compound, case, functional, remark, result
180° wall between polar domains on the (11-20) plane of wurtzite BN, "the armchair inversion boundary, at +2% biaxial strain across the polar axis", r2SCAN+rVV10, not checked against measurements; small changes of the gap are unreliable, "theoretical band gap (of a single domain, on the supercell's k-mesh) 5.8 eV; theoretical band gap (with the walls, on the supercell's k-mesh) 5.8 eV; E_VBM − E_VBM(single domain) -0.03 eV; Ec − Ec(single domain) -0.06 eV"
BCl⁺ + H + 2e⁻ channel in electron ionization of gaseous BHCl, -, r2SCAN-D4//ωB97X-D3(BJ), not checked against measurements, "Eth (thermochemical, 0 K) 12.56 eV"
atomic O adsorbed on amorphous SiO2 with 4.1 F per nm², coverage 0.69 per nm², rev-vdW-DF2//r2SCAN+rVV10, "not checked against measurements; distant slab atoms move, so it may depend on the cell's size; one small patch, and a learned potential made the glass; the surface is metastable, as it has a lower form; a bond of the surface opens", E_ads (negative for stable adsorption) -1.96 eV; binding energy relative to ½ O2 (negative = more stable than ½ O2) 1.12 eV
gas-phase reaction Rh(acac)(chd) → Rh(chd) + acac, "acac: acetylacetonato, chd: 1,3-cyclohexadiene", r2SCAN-D4//PBE0-D3(BJ), not checked against measurements; a structure keeps a stray imaginary mode, BDE_298 456.2 kJ/mol